amorphous Ta74Mg19Al7 oxide | r²SCAN+rVV10 (remark: a learned potential made the glass) | ρ 7.090 g cm⁻³ | Young's modulus (Y) 108 GPa | mean cationic coordination number ⟨CN⟩ 5.53 | average bond length 1.971 Å | ΔE_form -3.05 eV per atom
amorphous Ge35Te65 | r²SCAN+rVV10 (remark: a learned potential made the glass) | ρ 5.443 g cm⁻³ | Young's modulus (Y) 24.4 GPa | mean coordination number ⟨r⟩ 2.74 | average bond length 2.684 Å | ΔE_form 0.0563 eV per atom
amorphous Si₀.₅₈Al₀.₃₂P₀.₁O₁.₈₉ | r²SCAN+rVV10 (remark: a learned potential made the glass) | ρ 2.436 g cm⁻³ | Young's modulus (Y) 79.9 GPa | mean cationic coordination number ⟨CN⟩ 4.05 | average bond length 1.655 Å | ΔE_form -2.95 eV per atom
amorphous Al₀.₆Mg₀.₃₄Zr₀.₀₆O₁.₃₆ | r²SCAN+rVV10 (remark: a learned potential made the glass) | ρ 3.247 g cm⁻³ | Young's modulus (Y) 139 GPa | mean cationic coordination number ⟨CN⟩ 4.66 | average bond length 1.902 Å | ΔE_form -3.17 eV per atom
amorphous hafnium zirconium oxide (Zr/(Hf+Zr) = 0.4) | r²SCAN+rVV10 (remark: a learned potential made the glass) | ρ 7.934 g cm⁻³ | Young's modulus (Y) 154 GPa | mean cationic coordination number ⟨CN⟩ 6.51 | average bond length 2.119 Å | ΔE_form -3.70 eV per atom
amorphous Se₀.₅₄As₀.₂₃Sb₀.₂₃ | r²SCAN+rVV10 (remark: a learned potential made the glass) | ρ 4.928 g cm⁻³ | Young's modulus (Y) 18.1 GPa | mean coordination number ⟨r⟩ 2.50 | average bond length 2.552 Å | ΔE_form -0.101 eV per atom
amorphous Ti₀.₆Zr₀.₃₃Te₀.₀₇O₂ | r²SCAN+rVV10 (remark: a learned potential made the glass) | ρ 4.565 g cm⁻³ | Young's modulus (Y) 120 GPa | mean cationic coordination number ⟨CN⟩ 5.86 | average bond length 2.019 Å | ΔE_form -3.26 eV per atom
amorphous silicon lanthanum aluminum oxynitride (La/(Si+La+Al) = 0.28, Al/(Si+La+Al) = 0.25, N/(N+O) = 0.35) | r²SCAN+rVV10 (remark: a learned potential made the glass) | ρ 4.117 g cm⁻³ | Young's modulus (Y) 117 GPa | mean cationic coordination number ⟨CN⟩ 4.86 | average bond length 2.068 Å | ΔE_form -2.57 eV per atom
amorphous Hf₀.₅₄Ta₀.₂₅La₀.₁₄Si₀.₀₇O₂.₀₆ | r²SCAN+rVV10 (remark: a learned potential made the glass) | ρ 8.123 g cm⁻³ | Young's modulus (Y) 112 GPa | mean cationic coordination number ⟨CN⟩ 6.20 | average bond length 2.124 Å | ΔE_form -3.51 eV per atom
amorphous Si₀.₃₉Hf₀.₃₇Al₀.₂₄O₁.₈₈ | r²SCAN+rVV10 (remark: a learned potential made the glass) | ρ 5.011 g cm⁻³ | Young's modulus (Y) 95.8 GPa | mean cationic coordination number ⟨CN⟩ 4.77 | average bond length 1.869 Å | ΔE_form -3.27 eV per atom
amorphous Ga₀.₃Zn₀.₂₉Sn₀.₂₄Si₀.₁₇O₁.₅₆ | r²SCAN+rVV10 (remark: a learned potential made the glass) | ρ 5.183 g cm⁻³ | Young's modulus (Y) 95.1 GPa | mean cationic coordination number ⟨CN⟩ 4.66 | average bond length 1.925 Å | ΔE_form -2.01 eV per atom
amorphous Ge₀.₃₂Sb₀.₂₉Te₀.₂₉Se₀.₁ | r²SCAN+rVV10 (remark: a learned potential made the glass) | ρ 5.626 g cm⁻³ | Young's modulus (Y) 30.1 GPa | mean coordination number ⟨r⟩ 3.02 | average bond length 2.709 Å | ΔE_form 0.0454 eV per atom